Computed values

Cr2P [I41/amd] | PET-OMat-S (machine-learned potential) | enthalpy of formation: 0.22 eV per atom
rhombohedral ScTaPd2Ge2 [R3m, rhombohedral] | PBEsol (remark: doubtful: it includes the strain energy of another functional's geometry) | enthalpy of formation: -0.61 eV per atom